Within r2SCAN, a neutral Se antisite on the S site (Se_S) (site 3 of 3) in ordered In2S2.5Se0.5 [C2] (supercell size: 40 atoms) is found to have a mean radial shift ⟨Δr⟩ of the defect's first neighbours (negative if inward) of 0.068 Å and a largest displacement of a host atom of 0.104 Å.
Within HSE03, Cd2 Se1 Te4 Zn3 [Cm] is found to have a calculated largest energy gap near the Fermi level of 1.288 eV and a calculated occupied-unoccupied gap of 1.288 eV.
Within PBEsol, the ordered LiCl0.75Br0.25(010) surface [C2/m] (7.3 Å thick film) is found to have a CBM depth below vacuum of 1.73 eV.
The (010) surface of NbVO5 [Cm] (3.7 Å film) was studied in PBE0+D3(BJ)-ATM, where its calculated band gap equals 4.58 eV.
the C1 Mg1 O3(110) surface [Pnma] (4.7 Å thick film) was studied in revTPSS, where its CBM depth below vacuum equals 2.40 eV.
the hexagonal MnTe(10-10) surface (11.0 Å thick film) was studied in PBE (remark: not the ground state), where its work function equals 4.67 eV. Experiment gives MnTe (P63/mmc) a work function of 5.14 eV (film, UPS).
Nb2 Sn1 V1 [Ama2] was studied in PET-OMat-S (machine-learned potential), where its formation energy from the elements equals -0.10 eV per atom.
P substituting for O (2-fold site) in BiSi2NbO8 [I-4m2] (1 in 24) was studied in HSE06@PBE, where its calculated largest energy gap near the Fermi level equals 0.871 eV, its calculated occupied-unoccupied gap equals 0.802 eV, its M_tot per cell equals 0.999 Bohr magnetons and its largest local spin magnetic moment μ_spin equals 0.229 Bohr magnetons.